First-principles data

Within PBEsol ΔSCF on r2SCAN+rVV10 geometries, an N atom (in C6H18N3Sn; bonded to 2 C and Sn, and to Hf of the surface) of the adsorbed product of the step O-H* + Sn(NMe2)4 → O-Sn(NMe2)3* + HNMe2 on HfO$_{2}$($\bar{1}$11) (monoclinic, hydroxylated, 2.3 terminal OH + 2.3 bridging OH + 2.3 H$_{2}$O per nm²) (surface coverage 0.76 nm⁻²) (remark: not checked against measurements; the product may have lower forms) is found to have a ΔE$_{B}$(N 1s) vs. gas-phase Sn[N(CH3)2]4 (N bonded to 2 C and Sn) of -0.38 eV.